First-principles data

ordered Al0.5In0.5N [P4/mmm] by PET-MAD-S 1.6 (machine-learned potential) (remark: doubtful: the cell and its end members may not have kept one structure) -> mixing energy relative to AlN and InN in the Fm-3m structure 291.1 meV per atom
ordered Al0.75In0.25N [Pm-3m] by PET-MAD-S 1.6 (machine-learned potential) -> mixing energy relative to AlN and InN in the Fm-3m structure 243.0 meV per atom
ordered Al0.25In0.75N [Pm-3m] by GGA-PBEsol (remark: doubtful: the cell and its end members may not have kept one structure) -> mixing energy relative to AlN and InN in the Fm-3m structure 185.3 meV per atom